{"compound": "C1 (CaF2-type) CoSi₂ with Ag substituted on Co sites at the Σ11 (113)[11̄0] symmetric tilt grain boundary", "system": "solute swapped for a Co atom 3.6 Å from the plane of the boundary, one per 0.94 nm² of boundary area", "method": "r2SCAN", "remark": "not checked against measurements", "segregation energy from a substitutional site in bulk CoSi2 (negative if bound) [eV]": -0.14}